Simulation summary

With transition-state theory on rev-vdW-DF2//r²SCAN+rVV10, we obtain for Mo(C6H6)2 adsorbed on a full inhibitor layer of bis(dimethylamino)dimethylsilane (bound by SiMe2(NMe2)2 + H* → SiC4H12N* + C2H7N; 2.1 per nm²) on amorphous SiO2 with 4.1 OH per nm² (1.45 nm² cell, gas at 10 Pa) (remark: not checked against measurements; a structure isn't fully relaxed; one patch of a glass that a learned potential made; the slab has a lower form; with estimated vibrations) a log10 of the equilibrium fractional coverage by the intact molecule, ignoring reactions (250 °C) of -6.8. Calculations on tricarbonyl(trimethylenemethane)ruthenium adsorbed on a full inhibitor layer of thiophene (bound by thiophene → C4H3S* + ½ H2; 3.9 per nm²) on bare TiN(100) slab (10 Pa gas pressure, 1.78 nm² cell) with transition-state theory on rev-vdW-DF2//r²SCAN+rVV10 (remark: not checked against measurements; with estimated vibrations) yield a log10 of the equilibrium fractional coverage by the intact molecule, ignoring reactions (250 °C) of -9.5.